Relaxed structures from a DFT study of As on Si's site at the Si core of the Lomer edge dislocation in SiC (F-43m)

They can include metastable forms and reference structures, such as a clean host or a free molecule. Learned potentials proposed many of the starting structures, and made any amorphous part.

The defect in the dipole's cell (AsC280Si279, net moment 1 μB), relaxed in r2SCAN:
560
Lattice="15.3561 -15.482 -1.5404 15.3562 15.482 1.5401 0 0 12.3218" pbc="T T T"
Si 15.307 -13.822 0
C 13.914 -12.652 0.001
C 16.964 -12.725 0
Si 15.747 -9.396 0
Si 18.825 -9.441 -0.002
Si 12.737 -9.319 0
Si 9.728 -9.207 0.001
C 20.43 -8.35 0
C 14.277 -8.265 0.001
C 17.314 -8.305 0.001
C 8.187 -8.195 0.001
C 11.27 -8.207 0.001
Si 6.649 -5.162 0
Si 9.727 -5.162 0
Si 12.737 -5.072 0
Si 15.736 -4.99 0.001
Si 18.823 -4.948 0
Si 21.966 -4.878 0
Si 25.118 -4.878 -0.001
C 8.188 -4.176 0
C 5.178 -4.059 0
C 11.198 -4.059 0
C 14.168 -3.909 0
C 17.218 -3.862 0.001
C 20.341 -3.792 0.001
C 26.746 -3.79 0
C 23.543 -3.692 0
Si 7.039 -1.042 0
Si 9.339 -1.041 0
Si 4.169 -0.684 -0.001
Si 12.21 -0.684 -0.001
Si 1.119 -0.586 0
Si 15.258 -0.587 0
Si 18.358 -0.519 0.001
Si 28.728 -0.517 0
Si 21.55 -0.366 0.001
Si 25.534 -0.365 0
C 15.063 -14.907 1.541
Si 14.071 -11.564 1.541
Si 17.115 -11.633 1.541
C 18.755 -10.558 1.541
C 15.662 -10.489 1.541
C 12.676 -10.374 1.541
Si 8.187 -7.183 1.541
Si 11.273 -7.187 1.541
Si 14.288 -7.196 1.541
Si 17.326 -7.191 1.541
Si 20.435 -7.195 1.541
Si 23.543 -7.196 1.54
C 6.64 -6.176 1.541
C 9.734 -6.176 1.541
C 12.778 -6.118 1.541
C 15.79 -6.084 1.541
C 18.869 -6.076 1.541
C 21.989 -6.035 1.541
Si 8.189 -3.175 1.541
Si 5.25 -3.019 1.541
Si 11.128 -3.018 1.54
Si 14.048 -2.826 1.541
Si 17.101 -2.76 1.541
Si 20.257 -2.665 1.541
Si 26.828 -2.665 1.54
Si 23.54 -2.534 1.541
C 6.771 -2.048 1.541
C 9.605 -2.048 1.541
C 3.926 -1.762 1.54
C 12.451 -1.763 1.54
C 15.471 -1.674 1.541
C 18.564 -1.614 1.541
C 28.525 -1.612 1.541
C 21.774 -1.481 1.541
C 25.314 -1.48 1.541
Si 6.192 1.416 1.537
Si 10.189 1.413 1.537
Si 3.032 1.591 1.54
Si 13.345 1.589 1.539
Si 16.423 1.658 1.54
Si 19.438 1.757 1.541
Si 27.646 1.758 1.541
Si 22.253 2.084 1.541
Si 24.831 2.085 1.541
C 8.185 2.388 1.501
C 4.77 2.655 1.54
C 11.606 2.656 1.538
C 14.767 2.758 1.54
C 17.816 2.83 1.54
C 20.7 3.048 1.541
C 26.385 3.048 1.541
C 23.543 3.322 1.541
Si 6.618 5.969 1.517
Si 9.756 5.968 1.517
Si 12.905 6.04 1.537
Si 15.983 6.084 1.54
Si 18.993 6.162 1.541
Si 22.001 6.274 1.541
C 8.187 7.115 1.538
C 11.3 7.133 1.54
C 14.416 7.178 1.54
C 17.453 7.218 1.541
C 20.46 7.275 1.541
Si 18.995 10.409 1.54
Si 12.907 10.534 1.54
Si 15.996 10.492 1.54
C 14.514 11.621 1.54
C 17.565 11.574 1.54
Si 15.307 -13.822 3.081
C 13.914 -12.652 3.081
C 16.964 -12.725 3.081
Si 15.747 -9.396 3.082
Si 18.825 -9.441 3.084
Si 12.737 -9.319 3.081
Si 9.728 -9.207 3.081
C 20.43 -8.35 3.081
C 14.277 -8.265 3.081
C 17.314 -8.305 3.081
C 8.187 -8.195 3.081
C 11.27 -8.207 3.081
Si 6.649 -5.162 3.081
Si 9.727 -5.162 3.081
Si 12.738 -5.072 3.081
Si 15.736 -4.99 3.081
Si 18.824 -4.948 3.082
Si 21.966 -4.878 3.082
Si 25.118 -4.878 3.081
C 8.188 -4.176 3.081
C 5.177 -4.059 3.081
C 11.198 -4.059 3.081
C 14.168 -3.909 3.081
C 17.219 -3.862 3.081
C 20.341 -3.792 3.081
C 26.746 -3.79 3.081
C 23.543 -3.692 3.081
Si 7.038 -1.043 3.081
Si 9.34 -1.042 3.081
Si 4.164 -0.688 3.081
Si 12.216 -0.688 3.081
Si 1.117 -0.587 3.081
Si 15.261 -0.588 3.081
Si 18.359 -0.519 3.081
Si 28.728 -0.517 3.081
Si 21.55 -0.366 3.081
Si 25.534 -0.365 3.081
C 5.887 0.37 3.081
C 10.491 0.369 3.081
C 2.792 0.511 3.081
C 13.586 0.511 3.08
C 16.67 0.574 3.081
C 19.762 0.672 3.081
C 27.325 0.673 3.081
C 22.724 1.068 3.081
C 24.362 1.069 3.081
As 8.187 3.589 3.081
Si 4.875 3.752 3.081
Si 11.5 3.752 3.08
Si 14.615 3.848 3.08
Si 17.658 3.916 3.081
Si 20.608 4.099 3.081
Si 26.477 4.1 3.081
Si 23.542 4.287 3.081
C 6.555 4.817 3.08
C 9.818 4.817 3.08
C 12.975 4.925 3.08
C 16.068 4.994 3.08
C 19.053 5.108 3.081
C 22.012 5.27 3.081
C 25.073 5.27 3.081
Si 11.294 8.286 3.081
Si 14.404 8.29 3.081
Si 17.443 8.286 3.081
Si 20.458 8.295 3.081
C 9.742 9.448 3.081
C 12.862 9.408 3.081
C 15.941 9.399 3.081
C 18.952 9.364 3.081
Si 14.63 12.722 3.081
Si 17.685 12.656 3.08
C 16.263 13.81 3.08
C 15.064 -14.907 4.621
Si 14.072 -11.564 4.622
Si 17.12 -11.632 4.622
C 18.759 -10.56 4.622
C 15.664 -10.489 4.621
C 12.677 -10.374 4.621
Si 8.187 -7.183 4.622
Si 11.273 -7.187 4.621
Si 14.288 -7.196 4.622
Si 17.326 -7.191 4.622
Si 20.434 -7.196 4.625
Si 23.543 -7.196 4.627
C 6.64 -6.176 4.622
C 9.734 -6.176 4.621
C 12.778 -6.118 4.621
C 15.79 -6.083 4.622
C 18.868 -6.075 4.622
C 21.988 -6.034 4.622
Si 8.189 -3.175 4.621
Si 5.25 -3.019 4.622
Si 11.128 -3.018 4.622
Si 14.048 -2.826 4.622
Si 17.101 -2.76 4.622
Si 20.257 -2.665 4.622
Si 26.828 -2.665 4.621
Si 23.54 -2.534 4.622
C 6.771 -2.049 4.621
C 9.605 -2.048 4.621
C 3.926 -1.762 4.622
C 12.451 -1.763 4.622
C 15.471 -1.674 4.622
C 18.564 -1.614 4.622
C 28.525 -1.612 4.621
C 21.774 -1.481 4.622
C 25.314 -1.48 4.621
Si 6.191 1.415 4.625
Si 10.19 1.413 4.625
Si 3.032 1.591 4.622
Si 13.345 1.589 4.622
Si 16.423 1.658 4.621
Si 19.438 1.757 4.621
Si 27.646 1.758 4.621
Si 22.253 2.084 4.622
Si 24.831 2.085 4.621
C 4.77 2.655 4.622
C 11.606 2.656 4.621
C 14.767 2.758 4.621
C 17.816 2.83 4.621
C 20.7 3.048 4.622
C 26.385 3.048 4.621
C 23.543 3.322 4.621
Si 6.618 5.969 4.644
Si 9.757 5.968 4.644
Si 12.905 6.04 4.623
Si 15.983 6.084 4.621
Si 18.993 6.162 4.621
Si 22.001 6.274 4.621
C 8.187 7.115 4.623
C 11.3 7.133 4.621
C 14.416 7.178 4.621
C 17.453 7.218 4.621
C 20.46 7.275 4.621
Si 18.995 10.409 4.621
Si 12.907 10.534 4.621
Si 15.996 10.492 4.621
C 14.513 11.621 4.621
C 17.564 11.574 4.621
C 8.187 2.387 4.66
Si 15.311 -13.821 6.162
C 13.915 -12.652 6.162
C 16.968 -12.725 6.161
Si 15.748 -9.396 6.162
Si 18.828 -9.441 6.163
Si 12.737 -9.319 6.162
Si 9.728 -9.208 6.162
C 20.432 -8.352 6.162
C 14.277 -8.265 6.162
C 17.315 -8.305 6.162
C 8.187 -8.195 6.162
C 11.27 -8.207 6.162
Si 6.649 -5.162 6.162
Si 9.727 -5.162 6.162
Si 12.737 -5.072 6.162
Si 15.736 -4.99 6.162
Si 18.823 -4.948 6.162
Si 21.966 -4.878 6.163
Si 25.118 -4.877 6.162
C 8.188 -4.176 6.162
C 5.178 -4.059 6.162
C 11.198 -4.059 6.162
C 14.168 -3.909 6.162
C 17.218 -3.862 6.162
C 20.341 -3.791 6.162
C 26.746 -3.79 6.161
C 23.543 -3.692 6.162
Si 7.039 -1.042 6.162
Si 9.34 -1.041 6.162
Si 4.169 -0.684 6.163
Si 12.211 -0.684 6.163
Si 1.119 -0.586 6.162
Si 15.258 -0.587 6.162
Si 18.359 -0.519 6.162
Si 28.728 -0.517 6.161
Si 21.55 -0.366 6.162
Si 25.534 -0.365 6.162
C 5.892 0.373 6.165
C 10.486 0.372 6.165
C 2.795 0.512 6.162
C 13.583 0.512 6.162
C 16.668 0.574 6.161
C 19.762 0.672 6.161
C 27.325 0.674 6.162
C 22.724 1.068 6.162
C 24.362 1.069 6.162
Si 8.188 3.598 6.188
Si 4.902 3.764 6.166
Si 11.474 3.764 6.165
Si 14.611 3.85 6.162
Si 17.657 3.916 6.161
Si 20.608 4.099 6.162
Si 26.477 4.1 6.161
Si 23.542 4.287 6.162
C 6.596 4.785 6.162
C 9.778 4.785 6.162
C 12.971 4.923 6.161
C 16.066 4.993 6.161
C 19.053 5.108 6.162
C 22.012 5.27 6.162
C 25.073 5.27 6.162
Si 11.295 8.286 6.165
Si 14.404 8.29 6.162
Si 17.443 8.286 6.162
Si 20.458 8.295 6.162
C 9.742 9.449 6.162
C 12.863 9.408 6.161
C 15.942 9.4 6.161
C 18.953 9.364 6.162
Si 14.63 12.722 6.162
Si 17.685 12.656 6.162
C 16.263 13.81 6.162
C 15.065 -14.906 7.702
Si 14.073 -11.564 7.702
Si 17.122 -11.631 7.702
C 18.76 -10.561 7.702
C 15.664 -10.49 7.702
C 12.677 -10.374 7.702
Si 8.187 -7.184 7.702
Si 11.273 -7.187 7.702
Si 14.288 -7.196 7.702
Si 17.326 -7.191 7.702
Si 20.435 -7.198 7.702
Si 23.543 -7.199 7.701
C 6.64 -6.176 7.702
C 9.734 -6.176 7.702
C 12.778 -6.118 7.702
C 15.79 -6.084 7.702
C 18.868 -6.075 7.702
C 21.988 -6.035 7.702
Si 8.189 -3.174 7.702
Si 5.25 -3.018 7.702
Si 11.128 -3.018 7.702
Si 14.047 -2.824 7.703
Si 17.1 -2.759 7.702
Si 20.257 -2.664 7.702
Si 26.828 -2.665 7.701
Si 23.54 -2.534 7.702
C 6.771 -2.048 7.702
C 9.605 -2.048 7.702
C 3.928 -1.761 7.703
C 12.45 -1.761 7.703
C 15.469 -1.673 7.702
C 18.563 -1.613 7.702
C 28.526 -1.612 7.702
C 21.773 -1.481 7.702
C 25.314 -1.479 7.702
Si 6.23 1.435 7.704
Si 10.151 1.433 7.704
Si 3.043 1.596 7.702
Si 13.334 1.595 7.702
Si 16.419 1.659 7.702
Si 19.437 1.757 7.702
Si 27.647 1.758 7.702
Si 22.253 2.084 7.702
Si 24.831 2.085 7.702
C 8.186 2.408 7.701
C 4.779 2.655 7.702
C 11.597 2.656 7.7
C 14.764 2.758 7.701
C 17.815 2.83 7.701
C 20.7 3.048 7.702
C 26.386 3.048 7.702
C 23.543 3.322 7.702
Si 6.621 5.951 7.707
Si 9.753 5.951 7.707
Si 12.903 6.04 7.702
Si 15.982 6.084 7.702
Si 18.992 6.162 7.702
Si 22.001 6.274 7.702
C 8.187 7.113 7.702
C 11.298 7.131 7.702
C 14.416 7.178 7.701
C 17.453 7.218 7.702
C 20.46 7.275 7.702
Si 18.995 10.409 7.702
Si 12.907 10.534 7.702
Si 15.996 10.492 7.702
C 14.514 11.622 7.702
C 17.565 11.574 7.702
Si 15.311 -13.821 9.242
C 13.915 -12.652 9.242
C 16.968 -12.725 9.242
Si 15.748 -9.396 9.242
Si 18.828 -9.441 9.241
Si 12.737 -9.319 9.242
Si 9.728 -9.208 9.242
C 20.432 -8.352 9.241
C 14.277 -8.265 9.242
C 17.315 -8.305 9.242
C 8.187 -8.195 9.242
C 11.27 -8.207 9.242
Si 6.649 -5.162 9.242
Si 9.727 -5.162 9.242
Si 12.737 -5.072 9.242
Si 15.736 -4.99 9.242
Si 18.823 -4.948 9.242
Si 21.966 -4.878 9.241
Si 25.118 -4.877 9.241
C 8.188 -4.176 9.242
C 5.178 -4.059 9.242
C 11.198 -4.059 9.242
C 14.167 -3.908 9.242
C 17.218 -3.862 9.242
C 20.341 -3.791 9.242
C 26.746 -3.79 9.242
C 23.543 -3.691 9.242
Si 7.039 -1.039 9.242
Si 9.339 -1.038 9.242
Si 4.174 -0.679 9.242
Si 12.205 -0.679 9.242
Si 1.121 -0.585 9.242
Si 15.256 -0.586 9.242
Si 18.358 -0.518 9.242
Si 28.729 -0.516 9.242
Si 21.55 -0.366 9.242
Si 25.534 -0.365 9.242
C 5.896 0.377 9.242
C 10.481 0.376 9.242
C 2.797 0.514 9.242
C 13.58 0.514 9.241
C 16.667 0.575 9.242
C 19.761 0.673 9.242
C 27.326 0.674 9.242
C 22.724 1.068 9.242
C 24.362 1.069 9.242
Si 8.187 3.583 9.241
Si 4.905 3.764 9.242
Si 11.47 3.764 9.241
Si 14.609 3.85 9.241
Si 17.657 3.917 9.242
Si 20.608 4.099 9.242
Si 26.477 4.1 9.242
Si 23.542 4.287 9.242
C 6.596 4.783 9.242
C 9.778 4.783 9.241
C 12.97 4.922 9.241
C 16.066 4.993 9.241
C 19.053 5.108 9.242
C 22.012 5.269 9.242
C 25.073 5.269 9.242
Si 11.295 8.284 9.242
Si 14.404 8.29 9.241
Si 17.443 8.285 9.242
Si 20.458 8.295 9.242
C 9.742 9.448 9.242
C 12.862 9.408 9.242
C 15.942 9.4 9.242
C 18.953 9.364 9.242
Si 14.631 12.723 9.242
Si 17.687 12.658 9.242
C 16.265 13.81 9.242
C 15.064 -14.907 10.782
Si 14.072 -11.564 10.782
Si 17.12 -11.632 10.781
C 18.759 -10.56 10.782
C 15.664 -10.489 10.782
C 12.677 -10.374 10.782
Si 8.187 -7.184 10.782
Si 11.273 -7.187 10.782
Si 14.288 -7.196 10.782
Si 17.326 -7.191 10.782
Si 20.434 -7.195 10.778
Si 23.542 -7.196 10.776
C 6.64 -6.176 10.782
C 9.734 -6.176 10.782
C 12.778 -6.118 10.782
C 15.789 -6.084 10.782
C 18.868 -6.075 10.782
C 21.988 -6.034 10.781
Si 8.189 -3.174 10.782
Si 5.25 -3.018 10.782
Si 11.127 -3.017 10.782
Si 14.047 -2.824 10.782
Si 17.1 -2.759 10.782
Si 20.257 -2.665 10.782
Si 26.828 -2.665 10.782
Si 23.54 -2.534 10.782
C 6.771 -2.048 10.782
C 9.605 -2.048 10.782
C 3.928 -1.761 10.781
C 12.45 -1.761 10.781
C 15.469 -1.673 10.782
C 18.563 -1.613 10.782
C 28.526 -1.612 10.782
C 21.773 -1.481 10.782
C 25.314 -1.48 10.782
Si 6.23 1.435 10.78
Si 10.15 1.433 10.78
Si 3.043 1.596 10.781
Si 13.334 1.595 10.781
Si 16.419 1.659 10.782
Si 19.437 1.757 10.782
Si 27.647 1.758 10.782
Si 22.253 2.084 10.783
Si 24.831 2.085 10.782
C 8.186 2.408 10.782
C 4.779 2.655 10.782
C 11.597 2.656 10.781
C 14.763 2.758 10.781
C 17.815 2.83 10.782
C 20.7 3.048 10.782
C 26.386 3.048 10.782
C 23.543 3.322 10.782
Si 6.621 5.952 10.776
Si 9.753 5.951 10.776
Si 12.903 6.04 10.78
Si 15.982 6.084 10.781
Si 18.992 6.162 10.782
Si 22.001 6.274 10.782
C 8.187 7.113 10.781
C 11.298 7.131 10.781
C 14.416 7.178 10.781
C 17.453 7.218 10.782
C 20.46 7.275 10.782
Si 18.995 10.409 10.782
Si 12.907 10.534 10.781
Si 15.997 10.492 10.782
C 14.514 11.622 10.782
C 17.565 11.575 10.782
C 5.892 0.373 12.319
C 10.486 0.372 12.319
C 2.795 0.512 12.322
C 13.583 0.512 12.321
C 16.668 0.575 12.322
C 19.762 0.673 12.322
C 27.326 0.674 12.322
C 22.724 1.068 12.323
C 24.362 1.069 12.322
Si 8.187 3.598 12.295
Si 4.902 3.764 12.318
Si 11.473 3.764 12.317
Si 14.61 3.85 12.321
Si 17.657 3.916 12.322
Si 20.608 4.099 12.323
Si 26.477 4.1 12.322
Si 23.542 4.287 12.323
C 6.596 4.786 12.321
C 9.777 4.785 12.321
C 12.971 4.923 12.321
C 16.066 4.993 12.322
C 19.053 5.108 12.322
C 22.012 5.269 12.323
C 25.073 5.27 12.322
Si 11.295 8.286 12.318
Si 14.404 8.29 12.321
Si 17.443 8.286 12.322
Si 20.458 8.295 12.322
C 9.742 9.449 12.321
C 12.863 9.408 12.322
C 15.942 9.4 12.322
C 18.953 9.364 12.322
Si 14.631 12.723 12.322
Si 17.687 12.658 12.322
C 16.264 13.81 12.322
